Simulation summary

Formula, Case, Functional, Remark, Result
the asymmetric 45.0° grain boundary (4 -4 1)/(-1 -14 10) (Σ99) in fcc Ir, -, r2SCAN + Landauer transport, this method missed its lab check, specific resistance 0.690 fΩ m²; mean electron reflection probability (incident from the (4 -4 1) grain) 58.1 %; mean electron reflection probability (incident from the (-1 -14 10) grain) 58.4 %; Landauer conductance per area 0.8443 ×10¹⁵ S/m²
substitutional Ni on Al sites at the Σ27 (1 -4 1)/(-11 -4 5) asymmetric grain boundary (35.4°) of CsCl-type NiAl, "lowest arrangement found, 1.92 antisite atoms per nm²", PBEsol + Landauer transport, the same calculation in r2SCAN missed its lab check on pure metals' clean boundaries, specific resistance 0.760 fΩ m²; mean electron reflection probability (incident from the (1 -4 1) grain) 43.0 %; mean electron reflection probability (incident from the (-11 -4 5) grain) 44.4 %; Landauer conductance per area 0.5743 ×10¹⁵ S/m²